Calculated properties

| compound | symmetry | method | result |
|---|---|---|---|
| In8GaBi2 | #12 | DFT-r2SCAN | electronic density of states N(EF) with SO coupling 0.44 per eV per atom |
| La2Pt4AuSb3 | P-4m2 | DFT-r2SCAN | electronic density of states N(EF) with SO coupling 0.38 per eV per atom |
| MnRh4AuGa2 | #123 | DFT-r2SCAN | electronic density of states N(EF) with SO coupling 0.58 per eV per atom |
| Sc4Pd3Sn | #166 | DFT-r2SCAN | electronic density of states N(EF) with SO coupling 0.65 per eV per atom |
| ScAu2Al2 | #139 | DFT-r2SCAN | electronic density of states N(EF) with SO coupling 0.54 per eV per atom |
| HfCoZn | #63 | DFT-r2SCAN | electronic density of states N(EF) with SO coupling 0.46 per eV per atom; cohesive energy with SOC 4.35 eV per atom |
| NaCuMnTe3 | #11 | r2SCAN+rVV10 | electronic density of states N(EF) with SO coupling 0.35 per eV per atom |
| ScHfS3 | #11 | DFT-r2SCAN | electronic density of states N(EF) with SO coupling 0.54 per eV per atom; cohesive energy with SOC 5.69 eV per atom |